- bare rutile SnO2(110), ordered monolayer of the carboxylic acid C12H24O2 (R-COOH → RCOO* + H*, R = undecyl, H* on a surface anion), 2.33 molecules per nm², 1 per cell: optB88-vdW on rev-vdW-DF2 geometries (remark: not checked against measurements; sensitive to the slab's thickness) reaction energy per molecule (from the uncoated surface and the gas, negative if favourable) -3.74 eV
- bare Al(111), ordered monolayer of the phosphonic acid C10H6F17O3P (R-PO(OH)2 → RPO3H* + ½ H2, R = 1H,1H,2H,2H-perfluorodecyl), 2.9 molecules per nm², 1 per cell: BEEF-vdW on rev-vdW-DF2 geometries (remark: not checked against measurements; a thicker slab binds a little more weakly) reaction energy per molecule (from the uncoated surface and the gas, negative if favourable) -3.04 eV
- bare Pt(111), ordered monolayer of the alkyne C10H18 (R-C≡CH → RCC* + ½ H2, R = octyl), 5 molecules per nm², 1 per cell: optB88-vdW on rev-vdW-DF2 geometries (remark: not checked against measurements) reaction energy per molecule (from the uncoated surface and the gas, negative if favourable) -1.95 eV